Computed values

With Boltzmann equation in the hybrid HSE06, we obtain for HfZrO4 (space group P21/c) (temperature: 300) a direction-averaged lattice thermal conductivity κ_lat at room temperature from the HSE06 phonon BTE of 15.19 W/m-K, a lattice thermal conductivity along the least conductive direction at room temperature (BTE, HSE06) of 13.50 W/m-K, a ratio of largest to smallest principal lattice thermal conductivity at room temperature from the phonon Boltzmann equation at the HSE06 level of 1.34, a mean ratio of phonon linewidth to phonon frequency at room temperature from the Boltzmann equation with HSE06 force constants of 1.69 % and a HSE06 BTE fraction of phonon thermal conductivity arising from intermode tunneling at room temperature of 2.67 %.
With HSE06+D3, we obtain for Lu2Se2S (space group Immm) an atomic volume of 25 Å^3/atom.
With r²SCAN, quasi-harmonic to first order, we obtain for Pd2Tl (space group Pnma) a mean linear thermal expansion coefficient at room temperature from r2SCAN of 16.93 ppm/°C, a mean linear CTE (300–1000 K, r2SCAN) of 17.2 ppm/°C, a mode-averaged Grüneisen parameter at room temperature calculated with the r²SCAN functional of 2.71 and an α_V B_T (300 K, r²SCAN) of 6.36 MPa/K.
With Boltzmann equation in r²SCAN, we obtain for Cu2GeTe2Se (space group Cmc21) a relative coherence contribution to the lattice thermal conductivity at room temperature (r2SCAN) of 2.32 % and a r2SCAN average phonon linewidth-to-frequency ratio at room temperature of 1.6 %.